## cassiterite (SnO2), substitutional Ni impurity at the Sn site (NiSn), charge -1, spin 3/2, about D2h symmetry
DFT-HSE06 results
remark: the ground state is unsure
total nickel spin population: 2.21 electrons
total oxygen spin population: 0.78 electrons
total tin spin population: 0.01 electrons

## bare cubic TaN(100), distorted, Cl atom (bonded to B, and to Ta of the surface; one of 2 alike) of intact adsorbed BCl3, coverage 0.65 per nm²
r2SCAN ΔSCF on r2SCAN+rVV10 geometries results
remark: not checked against measurements; the thin slab distorts; the surface is metastable, as it has a lower form; the slab is probably too thin, so it may be 0.4 eV off; a bond of the surface opens
ΔBE(Cl 2p3/2) vs. Cl bonded to B in BCl3(g) (adsorbate-free surface work function Φ added): -3.17 eV
Cl 2p3/2 BE shift, initial-state part (adsorbate-free surface WF added, reference: Cl bonded to B in gas-phase BCl3): -0.63 eV
electronic relaxation part of the work-function-corrected chlorine 2p3/2 XPS shift vs. Cl attached to B in BCl3 vapour (Φ of the adsorbate-free surface added): -2.54 eV

## indium gallium oxide (amorphous, 1 In per 1 Ga), O atom (neighbours Ga at 1.83 Å (which has 4 O), Ga at 1.94 Å (4 O), In at 2.08 Å (5 O); 2.47 Å from the defect) at interstitial H (charge -1; as H on metal; nearest metals Ga at 1.6 Å, In at 2.0 Å, Ga at 2.7 Å, In at 2.7 Å and Ga at 3.3 Å)
HSE06 on r2SCAN geometries results
remark: such values missed their lab check; a learned potential made the glass; usually not the lowest form at this charge
¹⁷O quadrupole coupling constant (C_Q): 5.76 MHz
quadrupolar asymmetry: 0.11

## indium zinc oxide (amorphous, 2 In per 1 Zn), In atom (bonded to 4 O and 1 H; to 5 O without the defect; 2.08 Å from the defect) at an O vacancy holding two H (charge +2; as one H on metal and a hydroxyl; the missing O was bonded to 3 In and 1 Zn; nearest metals In at 2.1 Å, In at 2.1 Å, In at 2.6 Å, Zn at 2.9 Å and In at 3.2 Å)
DFT-r2SCAN results
remark: such values missed their lab check, which had only other elements; a learned potential made the glass
quadrupole coupling constant C_Q of ¹¹⁵In: -159 MHz
quadrupolar asymmetry: 0.74

## amorphous 2:3:1 indium-gallium-zinc oxide, Ga atom (neighbours O at 1.89, 1.91, 1.94, 1.94 and 2.19 Å; nearest metal Ga at 3.05 Å), quenched, defect-free, sample ID 5
HSE06 ΔSCF on r2SCAN geometries results
remark: not checked against measurements; a learned potential made the glass
core-electron binding energy shift ΔCEBE of Ga 2p from the Ga mean in the defect-free film: 0.29 eV

## hexagonal GaN, Mn-Li pair (Mn_Ga–Li_i), spin-2 center in the +1 charge state, symmetry close to C1
DFT-HSE06 results
total gallium spin population: 0.10 electrons
total lithium spin population: 0.02 electrons
total manganese spin population: 3.80 electrons
total nitrogen spin population: 0.07 electrons

## gas-phase dissociation ScH(tBu)2⁻ (rearranged) → Sc(tBu)2 + H⁻
ωB97M-V//ωB97X-D3(BJ) results
remark: not checked against measurements
ΔE of dissociation at 0 K: 2.99 eV

## pre-reaction complex of the gas-phase protolysis IrCl3 + HCOOH → Ir(HCOO)Cl2 + HCl, spin multiplicity 3
ωB97X-D3(BJ) results
entropy relative to the separated reactants at 298 K and 1 bar: -174.3 J/(mol K)
sum of Hirshfeld atomic charges Σq over the fragment from reactant 1: -0.18 e
excess of spin-up over spin-down electrons on the first reactant's atoms: 1.96

## gallium zinc oxide (amorphous, 5 Ga per 1 Zn), Ga atom (neighbours O at 1.88, 1.92, 1.93 and 1.98 Å; H at 1.66 Å; nearest metal Ga at 2.80 Å; 1.66 Å from the defect) at interstitial H (charge -1; as H on metal; nearest metals Ga at 1.7 Å, Ga at 1.9 Å, Ga at 2.7 Å, Ga at 3.3 Å and Ga at 3.4 Å)
HSE06 ΔSCF on r2SCAN geometries results
remark: not checked against measurements; a learned potential made the glass; usually not the lowest form at this charge; without the cell's charged background, about 0.2 eV higher per unit of positive charge
core-electron binding energy shift ΔCEBE of Ga 2p from the Ga mean in the defect-free film: -0.31 eV

## cubic BN (F-43m) with Si on 3.12% of the B sites (2.7×10²¹ cm⁻³), periodic array of neutral dopants, at the undoped r2SCAN lattice
DFT-r2SCAN results
remark: the same calculation in HSE06 missed its lab check
relative change in optical effective mass due to spin-orbit coupling for the undoped host with rigid bands at the same electron density: 0.0 %

## a Ge dangling bond (backed by three Ge) near the interface of GeO2 on Ge(110), 0.9 Å into the Ge from interface 1
TASK results
remark: one site in one model; one charge is only metastable; the same calculation in HSE06 failed its lab check on Si and SiC
ε(+1/0) − E_VBM, Ge: -0.51 eV
ε(0/-1) − E_VBM, Ge: -0.05 eV

## SiC (P6_3mc), Ge_Si at the C core of the vacancy-type Frank partial, 4H polytype, b = 1/4[0001], ξ along ⟨11-20⟩, faulted (0001) plane, lowest-energy core among those searched, 12.3 Å line length per defect
dielectric-dependent r2SCAN hybrid on r2SCAN geometries results
remark: the same calculation in r2SCAN missed its lab check in Si; the clean core has a lower form, which was corrected for; the core shifts or is rebuilt, so it depends on the defects' spacing
segregation energy to the dislocation for charge state 0, sign chosen so that positive means attraction: 0.56 eV